DFT results

crystal  space group  method  mean distance from the Pt site to its 8 nearest neighbours [Å]
Zr4Fe2Pt2Bi3Sb  C2, #5  HSE06  2.775